| compound | symmetry | theory | result |
|---|---|---|---|
| CoRuRh2 | No. 123 | r²SCAN | Ru quadrupolar coupling constant CQ (absolute value) 21.3 MHz; position of the highest-frequency peak in the ruthenium NQR spectrum 6.40 MHz; EFG Vzz (Rh) 1.70 ×10²¹ V/m²; η of the EFG at Rh 0.00 |
| Y8Ge3AsTe3 | No. 166 | r2SCAN+rVV10 | As quadrupolar coupling constant CQ (absolute value) 7.95 MHz; position of the highest-frequency peak in the arsenic NQR spectrum 3.97 MHz; EFG Vzz (Te) -3.11 ×10²¹ V/m²; η of the EFG at Te 0.95 |